Computed values

cuprite cuprous oxide, Cl$_{\mathrm{O}}$, net spin 0 μB at charge +1 and 1 μB at charge 0 by DFT-HSE06 (remark: it has rearranged away from the named sites; one charge is never the lowest (negative U); one vibration describes it poorly; from an extrapolated curve; such barriers missed their lab check, and real ones can be far lower) -> nonradiative electron capture barrier in the Marcus approximation, charge state +1 before capture 0.02 eV, Marcus hole-capture barrier, q = 0 0.05 eV